Q: What does ωB97X-D3(BJ) give for the gas-phase reaction SiHCl3 + (CH3)3CNH2 → SiHCl2NHC(CH3)3 + HCl?
A: The d(Si-Cl) for the reacting bond of reactant 1 is 2.03 Å, the Si-Cl Mayer BO (reacting bond, reactant 1) is 1.22, the Hirshfeld atomic charge on silicon in reactant 1 is 0.35 e, the length of the reacting H–N bond in the second reactant is 1.02 Å and the Mayer bond order of the reacting H-N bond in the second reactant is 0.99.

Q: What does ωB97X-D3(BJ) give for the gas-phase silylation TS for Ti(CH3)Cl3 + Si2Cl6 → Ti(SiCl3)(CH3)Cl2 + SiCl4 (on the singlet surface)?
A: The incipient Si–Cl bond distance is 2.14 Å and the Mayer bond order between the bond-forming Si and Cl atoms is 0.91.

Q: What does ωB97X-D3(BJ) give for the transition state for the gas-phase protolysis reaction SiHCl(NH2)2 + NH3 → SiH(NH2)3 + HCl (step 2 of the 2-step singlet mechanism)?
A: The scissile Si–Cl bond distance is 3.46 Å, the Mayer bond order (MBO) of the Si–Cl bond cleaved during the reaction is 0.06, the scissile H–N bond distance is 1.34 Å, the Mayer bond order (MBO) of the H–N bond cleaved during the reaction is 0.37, the Si-N internuclear distance for the bond formed in going from reactants to products is 1.79 Å and the MBO(Si–N) for the bond formed during the reaction is 0.96.